[GGA-PBE] Yb3S2F4 (I4/mmm): modulus of elasticity in shear = 42 GPa, E = 109 GPa
[r²SCAN+U] K8Ni2Mo3O16 (P-1) (remark: the magnetic order is undecided): maximum atomic magnetic moment μ_max = 0.88 Bohr magnetons, μ_0M_s = 0.00 T, ferromagnetic stabilization energy relative to the lowest competing magnetic order = 0.0 meV per magnetic atom
[GGA-PBE] monoclinic LuHfTaO6 (Pc): ΔE vs. competing phases = 37 meV atom⁻¹
[r²SCAN+U] triclinic La2NiInO6 (P-1): formation energy per atom = -2.63 eV atom⁻¹
[r²SCAN+rVV10] monoclinic Pd3Au2 (C2/m): occupied Au d-band center = -3.93 eV
[r²SCAN+rVV10] cubic Cs2LiAcCl6 (Fm-3m): formation energy per atom = -2.52 eV atom⁻¹
[GGA-PBE] β-copper(I) tetraiodomercurate(II): crystal density = 5.67 g/cc, ΔE vs. competing phases = -7 meV atom⁻¹, atomisation energy per atom = 2.01 eV atom⁻¹; vs observed: density 6.116 g/cm³ (tetragonal (red))
[r²SCAN+rVV10] monoclinic CaSe7O15 (Pm): magnetic moment = 0.00 μB/atom
[r²SCAN+D3] KSb (P21/c): magnetic moment = 0.00 μB/atom
[r²SCAN+rVV10] SbClF8 (P-1): magnetic moment = 0.00 μB/atom
[r2SCAN meta-GGA] orthorhombic Mg13Ni2Pb2 (Immm): formation energy per atom = -0.05 eV atom⁻¹
[GGA-PBE] orthorhombic ScV2B2O (Cmmm): formation energy per atom = -1.39 eV atom⁻¹
[r2SCAN meta-GGA] tetragonal Ca2Co4GaP3 (P4mm): crystal density = 5.45 g/cc, atomisation energy per atom = 4.34 eV atom⁻¹, DOS at the Fermi level = 0.40 per eV per atom
[r2SCAN meta-GGA] orthorhombic GdRhPb2 (Cmcm): atomic volume = 23.8 Å³ per atom
[r2SCAN meta-GGA] monoclinic Bi4CuCoO8 (P2/c): crystal density = 8.64 g/cc, ΔE vs. competing phases = 41 meV atom⁻¹, atomisation energy per atom = 4.08 eV atom⁻¹
[G0W0 with spin-orbit coupling] LuRhO3 perovskite: computed energy band gap = 2.28 eV; vs observed: band gap 2.2 eV (perovskite, approximate value)
[HSE06 hybrid DFT] triclinic TlMg2Br6 (P-1): computed lowest direct bandgap = 1.95 eV
[DD-r²SCANH with spin-orbit coupling] Rb2AgIrF6 (Fm-3m): computed energy band gap = 5.85 eV
[r2SCAN meta-GGA] rhombohedral Co6S7 (R3m): magnetic moment = 0.15 μB/atom
[r2SCAN meta-GGA] orthorhombic LaBS3 (Pna21): formation energy per atom = -1.56 eV atom⁻¹
[r²SCAN+U] monoclinic Ni2B6O11 (C2): crystal density = 3.94 g/cc, ΔE vs. competing phases = 32 meV atom⁻¹
[r2SCAN meta-GGA] KInBr2 (P4/mmm): atomic volume = 36.1 Å³ per atom
[r²SCAN+rVV10] orthorhombic CsCaBi (Cmcm): computed energy band gap = 1.69 eV
[r²SCAN+rVV10] tetragonal cadmium arsenide (P42/nmc): formation energy per atom = -0.13 eV atom⁻¹; vs observed: Cd3As2 (tetragonal, I41/acd): formation enthalpy -41.84 kJ/mol, or -0.08673 eV/atom (298 K)